Relaxed structures from a DFT study of the reaction SiHCl3* → SiCl3* + H* on Ni/Si-terminated NiSi(111) precovered with 1.3 iPr-amd per nm²

They can include metastable forms and reference structures, such as a clean host or a free molecule. Learned potentials proposed many of the starting structures, and made any amorphous part.

A slab (C16H34N4Ni56Si64), relaxed in rev-vdW-DF2 with the first 68 atoms held:
174
Lattice="12.7812 0 0 -2.3901 12.0786 0 0 0 27.5" pbc="T T F"
Si 12.391 1.375 6
Si 5.402 4.395 6
Si 11.195 7.415 6
Si 4.207 10.434 6
Ni 7.761 0.351 6.214
Ni 0.773 3.371 6.214
Ni 6.566 6.391 6.214
Ni -0.422 9.41 6.214
Si 2.795 2.331 6.349
Si 8.588 5.351 6.349
Si 1.6 8.37 6.349
Si 7.393 11.39 6.349
Si 8.068 2.721 6.425
Si 1.08 5.741 6.425
Si 6.873 8.76 6.425
Si -0.115 11.78 6.425
Ni 10.09 1.681 6.56
Ni 3.102 4.701 6.56
Ni 8.895 7.721 6.56
Ni 1.907 10.74 6.56
Si 5.46 0.657 6.774
Si 11.253 3.677 6.774
Si 4.265 6.697 6.774
Si 10.058 9.716 6.774
Ni 4.741 2.824 7.511
Ni 10.534 5.844 7.511
Ni 3.546 8.863 7.511
Ni 9.339 11.883 7.511
Ni 1.213 1.257 7.78
Ni 7.007 4.277 7.78
Ni 0.018 7.296 7.78
Ni 5.811 10.316 7.78
Si 7.483 0.404 8.517
Si 0.494 3.424 8.517
Si 6.288 6.443 8.517
Si -0.701 9.463 8.517
Ni 8.646 2.4 8.731
Ni 1.658 5.42 8.731
Ni 7.451 8.439 8.731
Ni 0.463 11.459 8.731
Si 10.668 1.36 8.866
Si 3.16 1.75 8.942
Si 3.68 4.379 8.866
Si 8.953 4.77 8.942
Si 9.473 7.399 8.866
Si 1.965 7.789 8.942
Si 2.485 10.419 8.866
Si 7.758 10.809 8.942
Ni 5.182 0.71 9.077
Ni 10.975 3.73 9.077
Ni 3.987 6.749 9.077
Ni 9.78 9.769 9.077
Si 6.345 2.706 9.291
Si -0.643 5.725 9.291
Si 5.15 8.745 9.291
Si -1.838 11.765 9.291
Ni -0.167 1.853 10.028
Ni 5.627 4.873 10.028
Ni -1.362 7.892 10.028
Ni 4.432 10.912 10.028
Ni 9.087 0.286 10.296
Ni 2.099 3.305 10.296
Ni 7.892 6.325 10.296
Ni 0.903 9.345 10.296
Si 8.368 2.453 11.033
Si 1.38 5.472 11.033
Si 7.173 8.492 11.033
Si 0.185 11.512 11.033
Ni 3.716 1.428 11.237
Ni 9.537 4.465 11.248
Ni 8.323 10.48 11.232
Ni 2.521 7.496 11.288
Si 5.732 0.372 11.399
Si 11.547 3.387 11.416
Si 4.517 6.408 11.413
Si 10.354 9.43 11.427
Si 2.841 9.863 11.424
Si 11.017 0.771 11.483
Si 4.015 3.806 11.491
Si 9.834 6.833 11.475
Ni 4.848 8.777 11.529
Ni 6.054 2.731 11.595
Ni -0.941 5.766 11.586
Ni -2.129 11.8 11.572
Si 7.261 4.711 11.703
Si 1.422 1.736 11.796
Si 0.231 7.764 11.793
Si 6.03 10.79 11.792
Ni 7.673 0.886 12.521
Ni 0.694 3.928 12.559
Ni 6.427 6.916 12.606
Ni -0.481 9.958 12.633
Ni 9.951 2.339 12.846
Ni 1.754 11.383 12.824
Ni 8.697 8.344 12.856
Ni 3.009 5.363 12.952
Si 3.365 1.321 13.627
Ni 3.352 9.419 13.602
Si 7.963 10.424 13.614
Ni 11.49 0.459 13.71
Ni 4.483 3.409 13.713
Si 9.236 4.365 13.666
Ni 10.228 6.476 13.733
Si 2.152 7.391 13.668
Ni 6.888 4.33 13.824
Si 5.446 8.582 13.79
Si 6.258 2.092 13.929
Si 10.655 8.855 13.942
Si -1.748 11.429 13.915
Ni 1.031 1.618 13.994
Si 11.886 2.851 14.03
Si -0.562 5.409 13.954
Ni -0.156 7.684 13.994
Ni 5.592 10.79 13.983
Si 5.057 5.678 14.073
Si 9.288 0.55 14.215
Si 7.937 6.44 14.204
Si 2.275 3.518 14.256
Si 1.195 9.685 14.307
Si 3.469 11.676 14.307
H 3.18 5.717 15.741
N 5.168 6.149 15.899
H 9.415 7.338 15.92
H -0.84 9.753 15.893
N 7.468 6.734 15.966
H 7.275 0.485 16.091
N 1.13 10.262 16.071
N 3.108 11.561 16.154
H 8.022 9.309 16.424
H 3.37 8.063 16.462
C 3.85 5.95 16.587
C 6.284 6.478 16.572
C 8.655 7.255 16.721
C -0.176 9.969 16.749
H 1.756 0.018 16.827
C 2.12 10.893 16.756
C 6.611 0.148 16.908
H 5.575 2.049 16.933
H 0.059 7.824 16.924
H 4.216 3.853 16.986
C 3.266 7.235 17.182
C 8.465 8.69 17.22
H 5.279 10.35 17.19
H 9.253 5.252 17.312
H 2.193 7.074 17.359
C -0.812 11.19 17.426
C 3.765 4.718 17.492
H 9.449 9.117 17.464
H -1.903 11.041 17.466
C 6.184 1.436 17.614
C -0.201 8.678 17.569
H 2.702 4.482 17.657
C 9.282 6.274 17.718
C 5.112 11.293 17.735
H 7.088 2.014 17.866
H 10.341 6.54 17.852
H -1.225 8.514 17.939
H 6.094 11.775 17.857
C 6.259 6.459 18.079
H 3.716 7.543 18.138
H 7.837 8.783 18.118
C 2.166 10.738 18.257
H 6.605 5.468 18.416
H 0.471 8.68 18.438
H 5.619 1.282 18.545
H 4.238 4.841 18.476
H 5.262 6.618 18.481
H 6.922 7.208 18.511
H 2.835 9.894 18.486
H -0.471 11.375 18.454
H 8.811 6.275 18.71
H 1.194 10.506 18.682
H 4.721 11.07 18.736
H 2.555 11.626 18.756
